Task: estimate the r²SCAN+rVV10 result for B2 Be11 C4 Si1 [P3m1].
Answer: net magnetic moment μ 0.00 μB/atom

Task: estimate the DFT (PBE) result for Dion–Jacobson layered perovskite CsBa$_2$Nb$_3$O$_{10}$.
Answer: E$_f$ -2.79 eV atom⁻¹

Q: What does DFT (r2SCAN) give for Na2Cu2ZrS4 [C2/m]?
A: The E$_f$ is -1.23 eV atom⁻¹.

Task: estimate the DFT (PBE) result for K2O [P42/mnm].
Answer: net magnetic moment μ 0.00 μB/atom

Task: estimate the DFT (PBE) result for Br6 Cs2 Re1 [Fm$\bar{3}$m].
Answer: E$_f$ -1.06 eV atom⁻¹

Q: What does r²SCAN+rVV10 give for Li3 Mn2 P3 Zn1 [Imm2]?
A: The mass density is 3.33 g/cm³, the energy relative to competing phases is 36 meV per atom and the cohesion energy is 3.36 eV atom⁻¹.

Task: estimate the hybrid DFT (HSE06) result for Fe1 O4 Sb1 [Pnc2].
Answer: calculated minimum direct band gap 3.66 eV

Task: estimate the DFT (r2SCAN) result for N2 Th1 Zn1 [P4/nmm].
Answer: mass density 9.10 g/cm³, energy relative to competing phases 226 meV per atom and cohesion energy 5.13 eV atom⁻¹